r²SCAN with HSE06 band edges run on Ta2MgO6 in Pbcn, #60, W atom occupying a Ta lattice site finished: zero phonon line (hole capture at charge 0) = 4.02 eV, relaxation energy (hole capture at charge 0) = 1.00 eV, mean phonon energy (hole capture at charge 0) = 81 meV, lower bound on the Huang Rhys factor (hole capture at charge 0) = 12.4, classical barrier to nonradiative capture (hole capture at charge 0) = 2.27 eV, emission peak if radiative (hole capture at charge 0) = 3.02 eV
r²SCAN shifted to the HSE06 gap run on SrRuO3 in P63mc finished: refractive index at 589 nm = 2.75
r²SCAN+rVV10 run on IrHCl6 in C2/m, #12 finished: field gradient Vzz (Ir) = -18.5 ×10²¹ V/m², field gradient's asymmetry (Ir) = 0.71, quadrupole coupling size (Ir) = 365 MHz, highest NQR line (Ir) = 197 MHz
DFT-r2SCAN run on Ir2ZrAl in I4/mmm finished: field gradient Vzz (Ir) = 10.0 ×10²¹ V/m², field gradient's asymmetry (Ir) = 0.00, quadrupole coupling size (Ir) = 197 MHz, highest NQR line (Ir) = 98.6 MHz